DFT results

| Crystal | Space group | Case | Method | Remark | Result |
|---|---|---|---|---|---|
| BaRu2O6 | P-31m | - | PBEsol | - | bulk modulus 97 GPa |
| GeGaSbSe | P3m1 | sheet, 2 layers | HSE12 | - | electron effective mass 0.15 m_e |
| Ca3Cu4Si2 | C2/m | - | HSE06 | - | density of states within about 0.2 eV of the Fermi level 0.283 states/eV per atom |
| InPt3(0001) surface | P63/mmc, hexagonal | 9.2-Å-thick slab | WC | - | density of states within about 0.2 eV of the Fermi level 1.120 states/eV per atom |
| Al6CuIr | P4/mmm, tetragonal | neutral iridium vacancy defect (Vac_Ir), relative to the pure elements, supercell of 32 atoms | r2SCAN | - | formation energy 2.38 eV |
| Zn4Ag5Au2 | C2/m, monoclinic | - | r2SCAN | - | lattice constant a 9.135 Å; lattice constant b 4.094 Å; lattice constant c 9.661 Å |
| InScFr2Cl6 | Fm-3m, cubic | neutral chlorine vacancy defect (Vac_Cl), 30-atom supercell | SCAN+rVV10 | - | net spin moment of the cell 1.003 μB; largest spin moment on one atom 0.233 μB |
| AlPtRuTi | P4mm, tetragonal | - | PET-OMat-S (machine-learned potential) | - | volume 14.7 Å³/atom |
| AgAu4La2Ge3 | P-4m2, tetragonal | neutral germanium vacancy defect (Vac_Ge) (5-fold site), relative to the pure elements, supercell of 30 atoms | PBEsol | - | formation energy 0.75 eV |
| Sc5SnTe5 | C2/m | (100) surface, 6.1 Å film | PBEsol | - | computed band gap 0.00 eV |
| Ni5Rh3 | I-4m2, tetragonal | neutral nickel vacancy defect (Vac_Ni) (next to 6 Ni and 6 Rh), 32-atom supercell | r2SCAN | - | density of states within about 0.4 eV of the Fermi level 1.099 states/eV per atom; spin polarisation near the Fermi level -46.87 %; net spin moment of the cell 28.98 μB; largest spin moment on one atom 1.028 μB |
| Hf2RuRh | P4/mmm | (110) surface, 9.1 Å film | BLYP | - | density of states within about 0.2 eV of the Fermi level 0.538 states/eV per atom |
| sinoite (disilicon dinitride oxide) | - | antimony dopant on an oxygen site (Sb_O), with 25% antimony | r²SCAN+D3(BJ) | - | net spin moment of the cell 1 μB; largest spin moment on one atom 0.357 μB |
| Zr4TiZn | P4/mmm | (101) surface, 9.0 Å film | PBEsol | - | surface energy 1.96 J/m2 |
| VZnGa2 | I-4m2 | (100) surface, 9.1 Å film | LDA | doubtful: it includes the strain energy of another functional's geometry | surface energy 2.28 J/m2 |
| IrTa(001) surface | Pmma, orthorhombic | 9.6-Å-thick slab | HSE12s | - | computed band gap 0.00 eV |